Computed values

compound & case & method & electronic density of states near the Fermi level (within about 0.2 eV) [states/eV per atom] \\
\hline
Al$_2$Ti$_5$C$_3$ MAX phase & +1% isotropic strain within the (11$\bar{2}$0) plane & r2SCAN+rVV10 & 0.320 \\